{"compound": "AlO6ScY2", "space_group": "C2/m", "method": "GGA-PBEsol", "remark": "doubtful: the cell and its end members may not have kept one structure", "energy of mixing from YScO3 and YAlO3 in the Imma structure [meV/atom]": 13.89}